Simulation summary

r2SCAN+rVV10 predicts that PdBrCl (P3m1, No. 156) has a calculated E_gap of 1.10 eV.
PBE gives alpha-CsCrI3 a ΔH_f of -0.81 eV atom⁻¹.